Formula  Symmetry  Case  Theory  Remark  Mean electron mass [electron masses]
Li2GeI4  No. 139  -  r2SCAN+rVV10  -  0.13
Ag3AsO3  R3c  +0.75% biaxial strain in the (0001) plane  LDA  -  1.18
Tl2PbF2I4  I4/mmm  -  r2SCAN  -  0.29
Al4PBiSb2  I-42m  -  r2SCAN  -  0.28
Ag2InAsS4  Aem2  -  mBEEF  doubtful  0.79
PbAg2GeO4  No. 23  at 16 GPa  HSE06  doubtful  0.64
AgGa2S3I  No. 8  -  LDA  -  0.19
HfSn2S5Se  No. 8  at 0.5 GPa  LDA  -  0.94
C2H6Hg  No. 14  at the lattice parameters of C2H6Zn  mBEEF  -  1.30
PbHfS3  No. 161  -  PBEsol  doubtful  0.38
MgZn6S6Se  No. 160  at 1.5 GPa  SG4  -  0.16
CO2-III  -  +1.2% strain applied along the [100] axis  GLLB-SC  -  0.76